Computed values

Q: What does the study of adsorption in HSE06 (starting from r2SCAN's structures) give for the (102) face of CuZn2InSe4 (I-42m)?
A: The E_ads(O) from HSE06 is 2.50 eV, the E_ads(S) from HSE06 is 0.91 eV and the HSE06 adsorption energy difference ΔE_O* − ΔE_S* is 1.59 eV.

Task: estimate the r2SCAN result for the (021) face of MnFeSi2 (P21).
Answer: surface energy γ 1.9 J/m2

Task: estimate the r2SCAN+rVV10 result for the (10-17) surface of RbInO2 (R-3m).
Answer: surface energy γ 0.8 J/m2

Task: estimate the HSE06+D3 result for Bi4CdSe7 (P-3m1).
Answer: theoretical Eg (direct) 0.68 eV, theoretical band gap with SOC 0.00 eV, crystal density 7.88 g cm⁻³ and decomposition energy ΔEd (compound minus competing phases) 0 meV atom⁻¹

Task: estimate the r2SCAN result for K4(CO3)2·3H2O (C2/c).
Answer: cell volume per atom 12 Å^3/atom

Task: estimate the r2SCAN result for ScGa2 (Cmmm).
Answer: heat of formation -0.6 eV per atom

Task: estimate the r2SCAN result for SrPr2O4 (Pnma).
Answer: crystal density 6.34 g cm⁻³ and decomposition energy ΔEd (compound minus competing phases) 33 meV atom⁻¹

Task: estimate the r2SCAN result for cubic strontium titanate (Pm-3m).
Answer: weighted surface energy of the Wulff shape 1.244 J/m2, largest {hkl} Wulff area fraction 45 %, Wulff shape flatness 1, elongation of the crystal's equilibrium form 1, Wadell sphericity of the Wulff polyhedron 0.98 and formation energy of a 5 nm nanoparticle -3.340 eV per atom